First-principles data

* rhombohedral NaLi2BiBr6 (R3, no. 146), neutral missing Br atom (v_Br) (site 2 of 2), 40-atom cell: r2SCAN mean outward relaxation of the nearest neighbours around the defect 0.121 angstrom, maximum atomic displacement in the host lattice 0.370 angstrom